Computed values

With DFT-HSE06, we obtain for a neutral S monovacancy (VS) (next to 4 Cd) in HgCd7S2Se6 (P3m1) (32-atom simulation cell) a calculated largest energy gap near the Fermi level of 1.657 eV and a calculated HOMO-LUMO gap of 1.657 eV. Calculations on a substitutional Au impurity at the Ag site (AuAg) in InCuAgPd2 (R3m) (1-in-7 replacement) with DFT-PBEsol yield a N(E) within ~0.4 eV of E_F of 0.526 states/eV per atom. Calculations on PdRb2Cl3I (Amm2) with PET-OMat-S (machine-learned potential) yield a ΔE_f of -1.44 eV/atom. Calculations on the Al5Ni (1 1 0) surface (P4/mmm) (7.9 Å thin film) with HISS yield a calculated energy band gap of 0.00 eV. With HSE12s, we obtain for a substitutional Sr impurity at the Ca site (SrCa) in Zn2Ag2CaBa (C2/m) (1-in-4 replacement) a N(E) within ~0.4 eV of E_F of 0.595 states/eV per atom. With DFT-r2SCAN, we obtain for a substitutional I impurity at the Se site (ISe) in ZnCdMg2Se4 (I-42m) (1-in-16 replacement) a substitution energy E_sub of 1.96 eV. With PBEsol+DMFT, we obtain for a substitutional Cr impurity at the Mn site (CrMn) in MnLaF5 (C2/c) (1-in-4 replacement) (remark: not the ground state) a max. long-lived d moment (PM state) of 4.918 μB and a largest instantaneous d-electron local moment of 4.926 μB. Calculations on a substitutional Cu impurity at the Al site (CuAl) (11-fold site) in Al8ZnNi6 (R-3) (1-in-16 replacement) with DFT-HSE06 yield a N(E) within ~0.4 eV of E_F of 0.288 states/eV per atom. With HISS, we obtain for Al7Ag4 (P1) a N(E) within ~0.4 eV of E_F of 0.252 states/eV per atom. Calculations on the (0 0 1) surface of cesium ozonide (CsO3) (P2_1/c) (3.9 Å thin film) with TASK (remark: doubtful: the cells may differ in a second way, such as a distortion that only some of them made, so their differences needn't come from the stated change) yield an EA of 3.41 eV. With DD-RSH-CAM, we obtain for a substitutional N impurity at the O site (NO) (4-fold site) in SrBaSe2O8 (R-3) (with 12.5% nitrogen) a calculated HOMO-LUMO gap of 5.335 eV, a total magnetization of the cell of 1 μB and a largest local spin magnetic moment μ_spin of 0.658 μB. With DFT-PBEsol, we obtain for chalcopyrite silver aluminium sulfide (I-42d) an elastic constant C44 of 25.50 GPa, a Voigt-Reuss-Hill Poisson ratio ν_VRH of 0.371, an isotropic aggregate V_P of 5.073 km s⁻¹, a transverse acoustic velocity v_T in polycrystalline form of 2.299 km s⁻¹ and a Debye temperature Θ_D from the average sound velocity of 281.2 K. With MS1, we obtain for a neutral Si self-interstitial (Si_i) in Sn6Ge7Si3 (Pm) (32-atom cell, μ_i = μ_i(pure element)) (remark: doubtful: it includes the strain energy of another functional's geometry) a formation energy E_f of 2.11 eV. Calculations on the (001) surface of Nb8Pd (Fmmm) (20.6 Å film) with OFR2 yield a N(E) within ~0.2 eV of E_F of 1.078 states/eV per atom. Calculations on Hf6CuTe2 (P-62m) with DFT-r2SCAN yield an atomic volume of 20.6 Å³/atom. Calculations on Ga5InTeSe5 (Cm) with HSE12s yield a calculated lowest direct band-gap energy E_dir of 1.632 eV.